Calculated properties

Calculations on a Ga atom (bonded to 4 O; 3.94 Å from the defect) at interstitial H (charge -1; as H on metal; nearest metals In at 1.7 Å, Zn at 2.7 Å, In at 2.7 Å, Zn at 3.9 Å and Ga at 3.9 Å) in amorphous InGaZnO$_4$ with a low mass density of 5.53 g cm⁻³ with DFT-r2SCAN (remark: such values missed their lab check; a learned potential made the glass; usually not the lowest form at this charge; includes a lasting rearrangement of the glass) yield a ⁷¹Ga quadrupole coupling C_Q (eQV_zz/h) of 10.8 MHz and a η (EFG) of 0.32.